First-principles data

We ran r2SCAN on HSE06 geometries on a Pt_Si center in silicon-I (charge +1, spin 1/2, about C3v symmetry, nucleus: Si with 4 Si at 2.35 to 2.36 Å, 3.8 Å from the atom with the most spin, mean of 3 alike) (remark: the isotropic part lacks core polarization) and found that its ²⁹Si isotropic hf coupling (Axx + Ayy + Azz)/3 is -19.9 MHz and its silicon-29 dipolar hyperfine coupling constant (A∥ − A_iso)/2 is -4.07 MHz.